With r2SCAN+rVV10, we obtain for orthorhombic LiGe$_{3}$N$_{4}$ [Imm2] a shear modulus of 72 GPa and a Young's modulus of 179 GPa.
Calculations on rhombohedral SnBi$_{2}$Se$_{4}$ [R-3m] with HSE06+D3 yield a calculated band gap of 0.52 eV.
With r2SCAN, we obtain for triclinic Hf$_{15}$SrO$_{31}$ [P1] a net moment of 0.00 μB/atom.
Calculations on Al2S3 [R-3] (temperature: 300) with Boltzmann equation in PET-MAD, on a structure that the potential relaxed and DFT didn't yield a share of the lattice thermal conductivity that is tunnelling between modes at 300 K by the Boltzmann equation in a learned potential of 6.86 %, a share of the heat-carrying phonons' scattering that is by four-phonon collisions at 300 K by the Boltzmann equation in a learned potential of 3.4 %, a free path beyond which half of the heat is carried at 300 K by the Boltzmann equation in a learned potential of 21.4 nm, a lattice thermal conductivity along a at 300 K by the Boltzmann equation in a learned potential of 7.36 W/(m K), a lattice thermal conductivity along b at 300 K by the Boltzmann equation in a learned potential of 7.36 W/(m K) and a lattice thermal conductivity along c at 300 K by the Boltzmann equation in a learned potential of 4.90 W/(m K).
With r2SCAN, we obtain for trigonal Nb$_{6}$KS$_{8}$ [P-3] a volume of 18.4 Å³/atom.
With r2SCAN with independent particles and HSE06's gap, where absorption reaches 1 per μm, we obtain for GeTe [P63mc] (gap: HSE06, wavelength: 589, thickness: 500) (remark: by direct transitions alone, 0.81 eV above the indirect gap) a photon energy at which absorption reaches 1 per μm of 2.01 eV.
With HSE06, on the structure from r2SCAN+U, of the electrons alone, at long wavelengths, we obtain for antipovite (Cu$_{5}$O$_{10}$P$_{2}$) a birefringence of 0.182 and a refractive index of 1.874.
With Boltzmann transport at a constant relaxation time (r2SCAN's bands fitted to HSE06's, with spin-orbit coupling), we obtain for rhombohedral Bi$_{2}$Pd$_{2}$ScLa [R3m] (temperature: 300, bands: hse06, doping: 20) a Seebeck coefficient with 10²⁰ electrons per cm³ at 300 K from the bands alone of -206 μV/K, a conductivity mass with 10²⁰ electrons per cm³ at 300 K of 0.60 mₑ, a complexity factor with 10²⁰ electrons per cm³ at 300 K of 6.9, a peak power factor with electrons at 300 K for 10 fs of 21.6 μW/(cm K²), a peak power factor with electrons at 300 K for 10 fs along the best axis of 22.0 μW/(cm K²) and a ratio of the best axis's peak power factor with electrons at 300 K to the worst axis's at that doping of 1.0.
With r2SCAN+rVV10, we obtain for hexagonal WTeSe [P6$_{3}$mc] an electron mass in the lightest direction of 0.50 mₑ, an electron mass in the heaviest direction of 0.50 mₑ, an electrons' distance to the next band at their edge of 0.70 eV, an electrons' least distance to the next band, among the states near their edge of 0.47 eV, a distance from the electrons' edge to the other spin's of 0.00 eV and a hole mass in the lightest direction of 0.86 mₑ.
With r2SCAN, we obtain for orthorhombic AlMg$_{2}$Y$_{2}$LiB$_{12}$ [Pmm2] a bulk modulus of 165 GPa.
With r2SCAN+U, we obtain for monoclinic tungstia (WO$_{3}$) [P2$_{1}$/c] a density of 7.16 g/cm³. In the lab, WO3 (triclinic, P-1) shows a density of 7.16 g/cm³.
Calculations on trigonal SnPtS$_{4}$ [P-3m1] (temperature: 300, mass of: Pt, mass: 118.7) with Boltzmann equation in r2SCAN+rVV10, with Pt's mass set to 118.7 yield a share of the lattice thermal conductivity that is tunnelling between modes at 300 K by the Boltzmann equation in r2SCAN, with one element's mass changed of 0.00 %, a share of the heat-carrying phonons' scattering that is by four-phonon collisions at 300 K by the Boltzmann equation in r2SCAN, with one element's mass changed of 4.0 %, a free path beyond which half of the heat is carried at 300 K by the Boltzmann equation in r2SCAN, with one element's mass changed of 112.8 nm, a lattice thermal conductivity along a at 300 K by the Boltzmann equation in r2SCAN, with one element's mass changed of 54.29 W/(m K), a lattice thermal conductivity along b at 300 K by the Boltzmann equation in r2SCAN, with one element's mass changed of 54.29 W/(m K) and a lattice thermal conductivity along c at 300 K by the Boltzmann equation in r2SCAN, with one element's mass changed of 1.49 W/(m K).